First-principles data

| Formula | Case | Method | Remark | Result |
|---|---|---|---|---|
| pristine (110) facet of Ta | ordered monolayer of the thiol C12H23F3S (R-SH → RS* + ½ H2, R = 12,12,12-trifluorododecyl), 3.72 molecules per nm², 2 per cell | BEEF-vdW on rev-vdW-DF2 geometries | not checked against measurements | grafting energy per molecule from the vapour onto the ungrafted surface (favourable when negative) -3.42 eV; bare-surface work function Φ$_0$ 5.01 eV |
| pristine (1-102) face of the α polymorph of Al$_2$O$_3$ | ordered monolayer of the phosphonic acid C12H27O3P (R-PO(OH)2 → RPO3H* + H*, R = dodecyl, H* on a surface anion), 2.74 molecules per nm², 2 per cell | BEEF-vdW on rev-vdW-DF2 geometries | not checked against measurements; protons moved, so the layer isn't quite the equation's product | grafting energy per molecule from the vapour onto the ungrafted surface (favourable when negative) -4.25 eV |
| pristine (0001) surface of hexagonal La$_2$O$_3$ | ordered monolayer of the thiol C4H10S (R-SH → RS* + H*, R = butyl, H* on a surface anion), 4.99 molecules per nm², 2 per cell | rev-vdW-DF2 | not checked against measurements; includes a rearrangement of the surface | grafting energy per molecule from the vapour onto the ungrafted surface (favourable when negative) -1.18 eV; reaction energy per unit area relative to the uncoated surface and gas-phase molecules (negative = favorable) -5.9 eV/nm² |